First-principles data

* ZnAlNO (Pca21): PBEsol E<sub>f</sub> -1.52 eV atom⁻¹